Computed values

LiBa2OsO6(110) surface (space group Fm-3m) (terminated by 2 O, with LiBa2OsO2 beneath) was studied in DFT (r2SCAN), where its work function Φ equals 4.33 eV.

La2ZnGa10(101) surface (space group I4/mmm) (Ga-terminated, with Ga, Ga, Ga and La beneath) was studied in DFT (r2SCAN), where its work function Φ equals 4.19 eV.

The (001) surface of Rh4In3Ga (space group P4/mmm) (ending in half a plane of In over Rh and In) was studied in DFT (r2SCAN), where its work function Φ equals 3.87 eV.

Ru2O5(001) surface (space group C2/c) (O-terminated, with O and Ru beneath) was studied in DFT (r2SCAN), where its work function Φ equals 6.44 eV.

Within DFT (r2SCAN), LaZn2Al2(101) surface (space group I4/mmm) (Zn-terminated, with Al beneath) is found to have a work function Φ of 4.37 eV.

Within DFT (r2SCAN), PdAuF4(001) surface (space group C2/c) (terminated by half a layer of Au, with F beneath) is found to have a work function Φ of 6.60 eV.

Within DFT (r2SCAN), perovskite-type SmRh3B(100) surface (Rh2B-terminated, with SmRh beneath) is found to have a work function Φ of 5.26 eV.

Within DFT (r2SCAN), YZnGa(10-12) surface (space group P63/mmc) (ZnGa-terminated, with 2 Y beneath) is found to have a work function Φ of 3.47 eV.

Within DFT (r2SCAN), CePdTl(0001) surface (space group P-62m) (Ce3Pd-terminated, with Pd2Tl3 beneath) is found to have a work function Φ of 2.81 eV.

Within DFT (r2SCAN), Sc4Pd3Cu(100) surface (space group P4/mmm) (terminated by 4 Sc, with Pd3Cu beneath) is found to have a work function Φ of 3.51 eV.

Within DFT (r2SCAN), SrSc3(BO3)4(01-12) surface (space group R32) (terminated by half a layer of O, with ScB, half a layer of O and O beneath) is found to have a work function Φ of 6.11 eV.

Within DFT (r2SCAN), Cu2NiMn3O8(01-12) surface (space group R-3m) (Cu-terminated, with Mn2O4 beneath) is found to have a work function Φ of 4.83 eV.

TaGe2(10-10) surface (space group P6222) (Ta-terminated, with 2 Ge beneath) was studied in DFT (r2SCAN), where its work function Φ equals 3.94 eV.

The (100) surface of Co2GaAl (space group P4/mmm) (ending in CoGa over CoAl) was studied in DFT (r2SCAN), where its work function Φ equals 4.98 eV.

LuNb6Cl18(01-12) surface (space group R-3) (terminated by 2 Cl, with Cl beneath) was studied in r2SCAN+rVV10, where its work function Φ equals 5.25 eV.

The (100) surface of half-Heusler TbNiSb (space group F-43m) (ending in Ni over TbSb) was studied in DFT (r2SCAN), where its work function Φ equals 3.47 eV.

The (001) surface of Co4Ni3 (space group Immm) (ending in half a plane of Ni over Co, Ni, Co and Co) was studied in DFT (r2SCAN), where its work function Φ equals 4.47 eV.

The (10-11) surface of HoMo6Se8 (space group R-3) (ending in half a plane of Ho over Se) was studied in DFT (r2SCAN), where its work function Φ equals 4.77 eV.

Within DFT (r2SCAN), ScZr5N4(20-1) surface (space group C2/m) (Zr-terminated, with 2 N, Zr and Sc beneath) is found to have a work function Φ of 3.76 eV.

Within DFT (r2SCAN), Pt5GaP(101) surface (space group P4/mmm) (Pt-terminated, with Pt and Pt beneath) is found to have a work function Φ of 4.97 eV.

Within DFT (r2SCAN), the (001) surface of W3CoB3 (space group Cmcm) (ending in half a plane of Co over WB) is found to have a work function Φ of 4.70 eV.

Within DFT (r2SCAN), the (10-10) surface of Zr5Pt3 (space group P63/mcm) (ending in ZrPt over Zr) is found to have a work function Φ of 3.74 eV.

Within DFT (r2SCAN), Ca3NbO6(001) surface (space group P21/c) (terminated by half a layer of O, with O and CaNb beneath) is found to have a work function Φ of 5.65 eV.

Ru7IrO16(001) surface (space group Immm) (RuIrO4-terminated, with Ru2O4 beneath) was studied in DFT (r2SCAN), where its work function Φ equals 4.64 eV.

Within DFT (r2SCAN), La2Pt4CuSi3(001) surface (space group P-4m2) (La-terminated, with Pt beneath) is found to have a work function Φ of 2.00 eV.

Within DFT (r2SCAN), MgSc5N6(110) surface (space group C2/m) (terminated by half a layer of Sc, with N, Sc, N and Sc beneath) is found to have a work function Φ of 3.52 eV.

ScHf2Zr3N6(10-1) surface (space group C2/m) (ScHf2Zr3N6-terminated, with ScHf2Zr3N6 beneath) was studied in DFT (r2SCAN), where its work function Φ equals 2.04 eV.

The (111) surface of RhSn (space group P213) (ending in Sn over Rh) was studied in DFT (r2SCAN), where its work function Φ equals 4.46 eV.

UB12(100) surface (space group Fm-3m) (UB4-terminated, with 4 B beneath) was studied in DFT (r2SCAN), where its work function Φ equals 3.78 eV. When UB12 (Fm-3m) is measured, the work function is 2.96 eV (298 K).

LaIrSi(111) surface (space group P213) (terminated by 3 La, with 3 Ir beneath) was studied in DFT (r2SCAN), where its work function Φ equals 2.56 eV.

MnAl3(101) surface (space group I4/mmm) (Al-terminated, with Mn beneath) was studied in DFT (r2SCAN), where its work function Φ equals 4.55 eV.

The (011) surface of Mn2Al13 (space group P-1) (ending in Al over 2 Al) was studied in DFT (r2SCAN), where its work function Φ equals 4.24 eV.